DFT results

With WC, we obtain for La4Pb3 (space group I-43d) a DOS within ~0.4 eV of E_F of 0.699 states/eV per atom.